Calculated properties

MgSnSeTe in P4/mmm, uniaxial strain ∥ [110]: -0.75%
functional: PET-OMat-S (machine-learned potential)
strain energy per atom: 0.537 meV/atom
uniaxial stress (tension positive): -0.835 GPa

Sb2Se2Te, 2D sheet, -1.5% equibiaxial in-plane strain
functional: PBE
strain energy per atom: 4.080 meV/atom
average in-plane stress (tensile positive): -1.351 N/m

MgCoNi2C in P4/mmm, +4.5% [100]/[001] shear strain
functional: SevenNet-0 (machine-learned potential)
strain energy per atom: 1.557 meV/atom
τ: 1.021 GPa

SnSiC2 in R3m, +0.8% (0001) biaxial strain
functional: PBEsol
strain energy per atom: 2.021 meV/atom
average in-plane stress (σ_xx + σ_yy)/2 (tensile > 0): 3.160 GPa

YPtSb (yttrium platinum antimonide) in F-43m, biaxially strained by +2% in the (001) plane, cell otherwise fixed
functional: PBE
strain energy per atom: 12.42 meV/atom
average in-plane stress (σ_xx + σ_yy)/2 (tensile > 0): 4.000 GPa

PtNiAl3 in P3m1, uniaxial strain ∥ [1-100]: -1.6%
functional: MACE-MPA-0 (machine-learned potential)
strain energy per atom: 2.176 meV/atom
uniaxial stress (tension positive): -2.903 GPa

Pd2Ni6GeSi7 in Pm, under uniaxial strain of -2.25% in the [010] direction, other dimensions fixed
functional: MACE-MPA-0 (machine-learned potential)
strain energy per atom: 3.531 meV/atom
uniaxial stress (tension positive): -3.998 GPa

marcasite-type RuSb2 in Pnnm, -2% biaxial strain in the (001) plane
functional: r2SCAN
strain energy per atom: 18.89 meV/atom
average in-plane stress (σ_xx + σ_yy)/2 (tensile > 0): -7.205 GPa